DFT results

orthorhombic Cs$_3$Au$_3$As$_2$ (space group Cmce)
functional: r2SCAN+rVV10
theoretical density: 6.95 g/cm3
E$_{compound}$ − E$_{competing}$ phases: 15 meV atom⁻¹
cohesion energy: 3.06 eV atom⁻¹

LiIrH8 (space group I-4)
functional: r2SCAN
theoretical density: 3.85 g/cm3
E$_{compound}$ − E$_{competing}$ phases: 36 meV atom⁻¹
cohesion energy: 2.88 eV atom⁻¹

orthorhombic Sr$_2$Co$_2$O$_5$ (space group Pmc2$_1$)
functional: r2SCAN+U+rVV10
calculated bandgap: 1.4 eV

tetragonal Cs$_2$Rb$_2$OBr$_2$ (space group I4/mmm)
functional: a learned potential, quasi-harmonic to first order, on a structure that the potential relaxed and DFT didn't
direction-averaged linear CTE at room temperature (MLIP): 33.8 10⁻⁶/K
thermodynamic Grüneisen parameter at room temperature computed with a machine-learned interatomic potential: 1.46
α$_V$ K$_T$ (300 K, ML potential): 1.57 MPa/K
MLIP-predicted coefficient of thermal expansion α$_a$ at room temperature: 33.8 10⁻⁶/K
coefficient of thermal expansion in the b direction at room temperature calculated with a machine learning interatomic potential: 33.8 10⁻⁶/K
thermal expansion coefficient along the c axis at room temperature from a machine-learned potential: 33.7 10⁻⁶/K